First-principles data

compound, symmetry, case, functional, result, measured
Sc7O2N5, No. 2, -, DFT (r2SCAN), least plasma energy over polarisations 4.68 eV; ratio of the second-greatest to the greatest of the three principal plasma energies 0.97; share of sunlight that a flat surface absorbs 44 %; transmittance of daylight through a film 10 nm thick 95 %; plasmonic quality −ε1/ε2 at 633 nm 0.55; reflectance at 633 nm 34 %, -
CuSbTeSe, No. 62, "temperature: 600, bands: hse06, carriers: electrons, doping: 19", "AMSET without the carriers' screening of phonons (r²SCAN's bands fitted to HSE06's, with spin-orbit coupling)", Seebeck coefficient with 10¹⁹ electrons per cm³ at 600 K by AMSET -405 μV/K; peak power factor with electrons at 600 K by AMSET 32.0 μW/(cm K²); peak power factor with electrons at 600 K by AMSET along the best axis 61.3 μW/(cm K²); ratio of the best axis's peak power factor with electrons at 600 K by AMSET to the worst axis's at that doping 9.2; peak figure of merit with electrons at 600 K for an assumed lattice 1.01, -
Sr2Pb, No. 225, temperature: 300, DFT (r2SCAN), lattice thermal conductivity in its best direction at 300 K by the Boltzmann equation in r2SCAN 2.79 W/(m K); mean lattice thermal conductivity with one isotope of each element at 300 K by the Boltzmann equation in r2SCAN 2.80 W/(m K); share of the heat-carrying phonons' scattering that is by four-phonon collisions at 300 K by the Boltzmann equation in r2SCAN 11.0 %; free path beyond which half of the heat is carried at 300 K by the Boltzmann equation in r2SCAN 11.3 nm; lattice thermal conductivity along a at 300 K by the Boltzmann equation in r2SCAN 2.79 W/(m K); lattice thermal conductivity along b at 300 K by the Boltzmann equation in r2SCAN 2.79 W/(m K), -
Bi4MoTeO12, No. 4, -, DFT (r2SCAN), net moment 0.00 μB per atom, -
NbV2, No. 227, -, DFT (r2SCAN), volume 15.1 Å³ per atom, -
Sc4N3, No. 139, -, DFT (r2SCAN), density 4.01 g/cm³; cohesive energy 6.19 eV/atom; states at Fermi level 0.333 per eV per atom, -
Al2SbTe, No. 164, -, r²SCAN+rVV10, calculated band gap 0.79 eV, -
TlSn2Br5, I4/mcm, (112) surface, r²SCAN+rVV10, surface energy 0.25 J/m², -
pyrochlore lanthanum hafnium oxide, -, temperature: 300, Boltzmann equation in the hybrid HSE06, "mean lattice thermal conductivity at 300 K by the Boltzmann equation in HSE06 2.50 W/(m K); lattice thermal conductivity in its worst direction at 300 K by the Boltzmann equation in HSE06 2.50 W/(m K); ratio of the best direction's lattice thermal conductivity to the worst's at 300 K by the Boltzmann equation in HSE06 1.00; mean width of the phonons, as a share of their frequency, at 300 K by the Boltzmann equation in HSE06 5.14 %; share of the lattice thermal conductivity that is tunnelling between modes at 300 K by the Boltzmann equation in HSE06 23.69 %", -
LiAg3In4Te8, No. 81, -, hybrid DFT (HSE06), calculated band gap 1.28 eV, -
Li4Cd2P2Se, No. 164, -, r²SCAN+D4, volume 18.6 Å³ per atom, -
chromic oxide, No. 167, "double counting: following, bands: r2scan, kelvin: 600, wavelength: 633", "r²SCAN+DMFT at 600 K with no U on the anions, paramagnetic, at long wavelengths", long-wave refractive index by DMFT 2.53, "Cr2O3 (R-3c): refractive index = 2.5 (at 589.3 nm, 293 K)"
Sr2Mg2As3, No. 12, -, hybrid DFT (HSE06), calculated band gap 1.00 eV, -
Ge4SiO4Se6, No. 82, -, DFT (r2SCAN), density 3.30 g/cm³; energy above competing phases 54 meV/atom; cohesive energy 4.22 eV/atom, -
HfSe2S, No. 11, -, HSE06+D3, net moment 0.00 μB per atom, -
H-phase Ti2AlN, -, spin-orbit: if heavy, DFT (r2SCAN), "phonon-limited resistivity at 300 K along the best direction in r2SCAN, with any correction for spin-orbit coupling 15.91 μΩ cm; ratio of the highest to the lowest resistivity by direction in r2SCAN, with any correction for spin-orbit coupling 1.51; phonon-limited resistivity at 77 K by Ziman's formula in r2SCAN, with any correction for spin-orbit coupling 0.95 μΩ cm; rise of the phonon-limited resistivity with temperature at 300 K in r2SCAN, with any correction for spin-orbit coupling 0.456 % per K; Drude lifetime of the electrons at 300 K 17.6 fs; plasma energy in r2SCAN 3.94 eV", -
Li2TiO2, No. 194, -, DFT (r2SCAN), calculated least direct gap 1.35 eV, -
Ba2SrAu2Al2O5, No. 1, -, DFT (r2SCAN), lattice thermal conductivity along a at 300 K by the Boltzmann equation in r2SCAN 0.88 W/(m K); lattice thermal conductivity along b at 300 K by the Boltzmann equation in r2SCAN 0.92 W/(m K); lattice thermal conductivity along c at 300 K by the Boltzmann equation in r2SCAN 0.92 W/(m K); free path beyond which half of the heat is carried at 300 K by the Boltzmann equation in r2SCAN 4.9 nm; mean lattice thermal conductivity with one isotope of each element at 300 K by the Boltzmann equation in r2SCAN 0.91 W/(m K); share of the heat-carrying phonons' scattering that is by four-phonon collisions at 300 K by the Boltzmann equation in r2SCAN 7.0 %, -
Na3Li2SrNbNiAs4, No. 1, -, hybrid DFT (HSE06), calculated least direct gap 1.14 eV, -
CoNiBe3, No. 107, -, DFT (r2SCAN), resistivity at 300 K 8.0 μΩ cm, -
YCu4Si3, No. 123, -, DFT (r2SCAN), shear modulus 65 GPa; Young's modulus 166 GPa, -
KNa11Al4F24, No. 146, -, HSEsol, net moment 0.00 μB per atom, -
LiBaMgGaS4, No. 82, -, DFT (r2SCAN), static permittivity 9.3, -
Li2HfPt2Au, No. 123, (103) facet, DFT (r2SCAN), surface energy 1.29 J/m², -